Simulation summary

Br1 Cl1 N2 Ti2 (R3m, rhombohedral) by PET-OMat-S+D3(BJ) (machine-learned potential) -> C44 2.00 GPa, Poisson's ratio (Hill) 0.358
VMn2AlO6 (vanadium manganese aluminum oxide) (R3, rhombohedral) by PET-OMat-S (machine-learned potential) (remark: not the ground state) -> C44 66.82 GPa, highest Γ-point phonon frequency of the simulation cell 766.5 cm⁻¹